DFT results

When the etch step (*CH2)SiF2(CH3) + HF(g) + NH3(g) → *CH3 + NH3(g) + SiF3(CH3)(g) (HF breaking the last Si-C back bond, with NH3 as the proton's relay) on α-cristobalite SiO2(101) surface with 4.9 single silanols/nm² (in-plane cell area of 1.63 nm²) is calculated with HSE06-D3(BJ)//r2SCAN+rVV10 (remark: r2SCAN+rVV10 missed its lab check on barriers; a higher saddle may lie on the way; the saddle covers only a later part of the step; the saddle covers only part of the step), the E_a,rev (from adsorbed products) is 2.18 eV.
When the reaction PH2* + H* → PH* + H2(g) (elimination from an adsorbed fragment; the group's H leaves with the other site's H) at two neighbouring rebonded atoms at a step's foot (Si-PH2 and Si-H) on otherwise H-saturated Si(001)(2×1) containing rebonded SB steps (surface supercell of 4.73 nm²) is calculated with HSE06-D3(BJ)//r2SCAN+rVV10 (remark: not checked against measurements; the path's product lies well above the lowest; the saddle may be that of another motion), the E_a,rev (from adsorbed products) is 0.05 eV.
We ran DFT (r2SCAN) on a silicon dangling bond back-bonded to three nitrogen atoms near the interface of Si3N4 on polar Al0.25Ga0.75N faces (5.1 Å into the amorphous Si3N4 from interface 2, the N face, (000-1), of Al0.25Ga0.75N against Si3N4, total charge 0, reaction: Si-H + H′2 → Si-H′ + HH′) (remark: one path at one site in one model; the products have a lower arrangement; not checked against measurements) and found that its backward barrier is 0.56 eV and its reaction energy (negative = exothermic) is 1.72 eV.
We ran r2SCAN+rVV10 on the reaction Ge2H6(g) → GeH3* + GeH3* (dissociative adsorption) at the two atoms of one dimer (bare Ge and bare Ge) on otherwise H-covered Si0.5Ge0.5(001)-2×1, strained to the lattice of Si (−2.0%) (2.36 nm² cell) (remark: this method missed its lab check on barriers; one random arrangement of the alloy; other bonds change too; the product isn't quite the equation's) and found that its reverse activation barrier E_a(rev) is 1.21 eV.
We ran HISS on a Si dangling bond back-bonded to three Si atoms near the SiO2/Si(001) interface (model 3) (0.8 Å into the Si from interface 2, total charge +1, reaction: Si-H + H in a bond of the channel → bare Si + H2) (remark: one path at one site in one model; the H2 is bound to the site; the same calculation in HSE06 missed its lab check) and found that its backward barrier is 0.43 eV.
We ran HISS on a Ge dangling bond (backed by two Ge and one O) near the interface of HfO2 on Ge(001) (0.4 Å into the Ge from interface 2, the lower (001) face of Ge against HfO2, total charge +1, reaction: Ge-H + H on an anion → bare Ge + H2) (remark: one path at one site in one model; the bonds that change differ from those named; may include a change elsewhere in the stack; the end differs between HSE06 and r2SCAN; not checked against measurements) and found that its backward barrier is 0.34 eV and its reaction energy (negative = exothermic) is 2.28 eV.
When the reaction Si3H8(g) → Si2H5* + SiH3* (dissociative adsorption) at the two atoms of one dimer (bare Ge and bare Ge) on Ge(001)-(2×1):Cl surface, apart from the reacting sites (surface supercell of 2.56 nm²) is calculated with HSE06-D3(BJ)//r2SCAN+rVV10 with a ωB97M-V cluster correction (remark: r2SCAN+rVV10 missed its lab check on barriers; one fragment hasn't reached its own site; other bonds change too), the reverse activation barrier E_a(rev) is 0.19 eV.
When a near-interface Si dangling bond with three O back-bonds at SiO2/Si-strained Si0.75Ge0.25(001) (3.6 Å into the amorphous SiO2 from interface 2, total charge 0, reaction: Si-H + HF → Si-F + H2) is calculated with hybrid DFT (HSE06) (remark: one path at one site in one model; the products have a lower arrangement; not checked against measurements), the backward barrier is 2.58 eV and the reaction energy (negative = exothermic) is -0.85 eV.
When an N dangling bond (backed by three Al) near the interface of Al2O3 on Al0.25Ga0.75N(0001) (1.1 Å into the Al0.25Ga0.75N from interface 2, the N face, (000-1), of Al0.25Ga0.75N against Al2O3, total charge 0, reaction: N• + H2 → N-H + H) is calculated with hybrid DFT (HSE06) (remark: one path at one site in one model; the H2 is bound to the site; the released atom ends up bonded, not free; a doubtful saddle; no saddle lies above both ends; not checked against measurements), the backward barrier is 0.75 eV.
We ran hybrid DFT (HSE06) on a regular C-C bond near the SiO2/4H-SiC interface (polar faces, model 4) (1.1 Å into the 4H-SiC from interface 1, the Si face, (0001), of 4H-SiC against SiO2, total charge +1, reaction: among the atoms of C-H-C, a step that breaks C-H and forms C-C and O-H) (remark: one path at one site in one model; a more direct path may be much lower; the products have a lower arrangement; not checked against measurements) and found that its backward barrier is 1.42 eV.
We ran rev-vdW-DF2//r2SCAN+rVV10 on the etch step *InCl2 + Cl2(g) → *InCl2-Cl + Cl (on 1 As and 1 In) (Cl2 splitting its Cl-Cl bond; once the site has reacted with 2 Cl2) on clean In0.5Ga0.5As(110) slab (cell area 1.46 nm²) (remark: not checked against measurements; a barrierless path may exist; a lower path may exist; a surface atom is also pulled from its site; the alloy is an ordered stand-in; the reacting atom has left the lattice; the saddle may be that of another motion) and found that its barrier height for the reverse reaction is 1.45 eV.
We ran r2SCAN+rVV10 on a regular Si-O bond near the interface of HfO2/SiO2 on Si0.75Ge0.25(001) strained to Si (0.5 Å into the amorphous SiO2 from interface 1, the upper (001) face of Si0.75Ge0.25 against SiO2, total charge 0, reaction: Si-O + H2O → Si-OH + H-O) (remark: one path at one site in one model; the end differs between HSE06 and r2SCAN; not checked against measurements) and found that its backward barrier is 0.69 eV and its reaction energy (negative = exothermic) is 2.01 eV.